DFT results

PBEsol gives the band of the rock of NH2 bonded to Hf and Si (mixed with the twist of NH2 bonded to Hf and Si; one mode per cell) at the reacting site before the step N-HfCl3* + NH3 → N-HfCl2(NH2)* + HCl (earlier: HfCl4 binds at N-H and loses Cl as HCl) on (0001)-oriented β-Si3N4 with 6.0 NH2 and 6.0 NH surface species per nm² (supercell cross-section 1.5 nm²) (remark: not checked against measurements; less sure, as it couples to atoms that were held; rough, from few k-points) an in-plane IR intensity per cell (x + y) of 150 km/mol.
r²SCAN+rVV10 predicts that the band of the skeletal bend at CH bonded to two C and Hf (the lower in wavenumber of 2 such; one mode per cell) at the reacting site after the step O-H* + Hf(MeCp)2Me(OMe) → O-Hf(MeCp)2(OMe)* + CH4 on hydroxylated (0001) surface of α-Al2O3 at a bridging OH coverage of 15.3 nm⁻² (supercell cross-section 1.4 nm²) (remark: not checked against measurements; the product may have lower forms) has an I_IR per cell (E ⊥ surface) of 0.2 km/mol.
r²SCAN+rVV10 gives the band of the in-plane vibration of H bonded to three Ru (the higher in wavenumber of 2 such; one mode per cell) at the reacting site after the step EtSH → SEt* + H* (EtSH dissociates at a bond to H) on bare ruthenium (0001) substrate (supercell cross-section 1.0 nm²) (remark: not checked against measurements; the product may have lower forms) an I_IR per cell (E ⊥ surface) of 0.5 km/mol.
PBEsol predicts that the band of the N-H stretch of hydrogen-bonded NH2 bonded to Ga (3 modes per cell) on NH2/NH3-terminated GaN(0001) (3:1 ratio, all surface Ga atoms capped) (supercell cross-section 1.0 nm²) (remark: not checked against measurements; the slab has an unscreened polarization field; rough, from few k-points) has an in-plane IR intensity per cell (x + y) of 1300 km/mol.
PBEsol gives the band of the Mo-Cl stretch of Cl bonded to Mo (mixed with the skeletal bend at Mo bonded to C, Cl and two O; one mode per cell) at the reacting site after the step C-H* + MoO2Cl2 → C-MoO2Cl* + HCl on diamond(111), with one H on each top C atom (0.9 nm² cell) (remark: not checked against measurements; the product may have lower forms; rough, from few k-points) an in-plane IR intensity per cell (x + y) of 72 km/mol.
PBEsol gives the band of the antisymmetric N-H stretch of weakly hydrogen-bonded NH2 bonded to Al (one mode per cell) at the reacting site after the step N-H* + Hf(NMe2)4 → N-Hf(NMe2)3* + HNMe2 on AlN(10-10) with 1 ML NH2 atop surface Al and 1 ML H atop surface N (one per site) (supercell cross-section 0.9 nm²) (remark: not checked against measurements; the product may have lower forms; rough, from few k-points) an in-plane IR intensity per cell (x + y) of 130 km/mol.
rev-vdW-DF2 predicts that the band of the umbrella of GeH3 bonded to Ge (one mode per cell) at the reacting site before the step GeH3* → GeH* + H2(g) (at the two atoms of one dimer (Ge-GeH3 and Ge-H)) on Si (001) (2×1 phase, H-capped elsewhere) (supercell cross-section 2.4 nm²) (remark: not checked against measurements) has an I_IR per cell (E ⊥ surface) of 110 km/mol.
r²SCAN+rVV10 gives the band of the bend of OH bonded to Si (mixed with the Si-O stretch of OH bonded to Si; 6 modes per cell) at the reacting site after the step O-H* + MoOCl4 → O-MoOCl3* + HCl on α-cristobalite SiO2(101) surface with 4.9 single silanol groups per nm² (supercell cross-section 1.6 nm²) (remark: not checked against measurements; the product may have lower forms) an I_IR per cell (E ⊥ surface) of 170 km/mol.
PBEsol predicts that the band of the Al-Cl stretch of Cl bonded to Al (one mode per cell) at the reacting site after the step HfCl4 → HfCl3* + Cl* on bare aluminum (111) substrate (supercell cross-section 1.1 nm²) (remark: not checked against measurements; the product may have lower forms) has an I_IR per cell (E ⊥ surface) of 11 km/mol.
rev-vdW-DF2 predicts that the band of the symmetric C-H stretch of CH3 bonded to N (mixed with the C-H stretch of CH2 bonded to C and N; 3 modes per cell) at the reacting site after the step O-H* + Hf(NEtMe)4 → O-Hf(NEtMe)3* + HNEtMe on germanium (100)-(2×1) surface with one OH group and one hydrogen atom per dimer and the groups lined up on one side of the row (supercell cross-section 1.3 nm²) (remark: not checked against measurements; the product may have lower forms) has an I_IR per cell (E ⊥ surface) of 120 km/mol.
r²SCAN+rVV10 predicts that the band of the bend of OH bonded to two Hf (the lower in wavenumber of 2 such; 2 modes per cell) at the reacting site before the step O-H* + WF6 → O-WF5* + HF on hydroxylated monoclinic HfO2(-111), with 2.3 terminal OH and 2.3 bridging OH per nm² (1.3 nm² cell) (remark: not checked against measurements) has an I_IR per cell (E ⊥ surface) of 58 km/mol.